Simulation summary

wurtzite GaN, (Cd_Ga + Si_Ga) complex, charge +1, spin 1/2, about C1 symmetry, nucleus: Ga with 4 N at 1.93 to 1.95 Å, 1.95 Å from the atom with the most spin, the higher in isotropic coupling's size of 2 such | DD-PBE0 on HSE06 geometries | ⁶⁹Ga quadrupole coupling constant 13.1 MHz | Voronoi atomic spin population ρ -0.005 electrons
β-Ga2O3, (Ca_Ga + Sn_Ga) complex, charge +1, spin 1/2, on the Ga site with 6 O at a mean 2.00 Å and the Ga site with 6 O at a mean 2.00 Å, about C1 symmetry, nucleus: Ga with 6 O at 1.94 to 2.08 Å, 4.38 Å from the atom with the most spin | DD-PBE0 on HSE06 geometries | ⁶⁹Ga quadrupole coupling constant 11.4 MHz | Voronoi atomic spin population ρ 0.000 electrons